Computed values

Crystal	Symmetry	System	Theory	Ionization energy [eV]
MgC2	I4/mmm	(001) surface, 14.1 Å film	PBEsol	6.79